AlAu4Ti (Cmmm) by MACE-MPA-0 (machine-learned potential) -> formation enthalpy -0.4 eV per atom